Computed values

Q: What does DFT (r2SCAN) give for B2 PdAl (+3.38% shear strain between [110] and [001])?
A: The theoretical E<sub>g</sub> is 0.00 eV.